PET-OMAD-S (machine-learned potential) run on SrAg2Si2 (I4/mmm) (remark: without LO-TO splitting) finished: ω_max(Γ) = 410 cm⁻¹
GGA-PBEsol run on BaO9Sn3Sr2 (P4/mmm), +1.5% biaxial strain in the (001) plane finished: lattice strain perpendicular to the (001) planes = -0.787 %
GGA-PBE run on Cu3In2O6Sc (C2/m) finished: ΔHf = -1.5 eV per atom
AM05 run on Bi2GeSe2Te2 (I-4m2) finished: ΔHf = -0.1 eV per atom
PET-MAD-S 1.6 (machine-learned potential) run on InN7Sc4Y2 (R3m), +2% biaxial strain in the (11-20) plane finished: E_strained − E_unstrained = 12.17 meV per atom, direction-averaged in-plane stress σip (positive for tension) = 7.558 GPa
DFT-LDA run on cubic barium zirconate, +1.5% biaxial strain in the (001) plane (remark: doubtful) finished: static dielectric constant ε0 = 82 [lab value: unstrained BaZrO3 (perovskite, Pm-3m): static permittivity = 43 (298 K)]
DFT-LDA run on ordered Zr0.5Ti0.5Si (Pmc21), +1.2% biaxial strain in the (001) plane finished: density of states within about 0.2 eV of the Fermi energy = 0.299 states/eV per atom
GGA-PBE run on InSc3AlN5 (R3m) finished: ΔHf = -1.3 eV per atom